Within HSE06 on r²SCAN+rVV10 geometries, a Pca2_1 ZrO₂ (100) slab in vacuum (4 cation layers) (c as the polar axis, uptake of 2 H₂O per surface in a 26 Å² cell) (remark: this method missed its lab check; sensitive to the arrangement of H; the k-mesh can miss a band edge) is found to have an ionisation energy I from bulk E_v (mean of top and bottom faces) of 7.01 eV.

a free-standing (111) film of 8 cation layers cut from monoclinic (P21/c) HfO2 (in-plane lattice relaxed, with areas as cut, bare) was studied in r²SCAN+rVV10 (remark: not checked against measurements; the k-mesh can miss a band edge), where its mean ionization potential (IP) of the top and bottom surfaces equals 7.22 eV, its electron affinity referenced to the mean vacuum level of the two surfaces equals 2.79 eV and its calculated bandgap energy (counting any surface states) equals 4.43 eV.

Within HSE06 on r²SCAN+rVV10 geometries, a Pca2_1 Hf₀.₅Zr₀.₅O₂ (001) slab in vacuum (6 cation layers) (polar axis c, Hf and Zr in alternate planes, with 1 × (3 O replaced by 2 N) on each face per 26 Å² cell, faces named by its polarization as cut) (remark: not checked against measurements; the film left that phase as it relaxed, and what it became depends on the search; the k-mesh can miss a band edge) is found to have an ionization energy at the positive polar face of 7.24 eV, an ionization energy of the negative polar surface of 7.01 eV, an electron affinity of the positive polar surface of 2.94 eV, a χ (P⁻ surface) of 2.71 eV and a calculated bandgap energy (counting any surface states) of 4.30 eV.